glassy InGaZnO₄, Zn atom (bonded to 4 O; 3.53 Å from the defect) at interstitial H (charge -1; as H on metal; nearest metals Zn at 1.6 Å, Ga at 1.7 Å, Zn at 3.0 Å, Zn at 3.2 Å and Ga at 3.3 Å) by r2SCAN meta-GGA (remark: not checked against measurements; a learned potential made the glass; usually not the lowest form at this charge; without the cell's charged background, about 0.2 eV higher per unit of positive charge; with the core hole its sign may differ) -> initial-state chemical shift of the Zn 1s binding energy from its mean in the defect-free film 0.32 eV, Zn 1s binding energy shift in the initial-state approximation, relative to the same atom without the defect 0.14 eV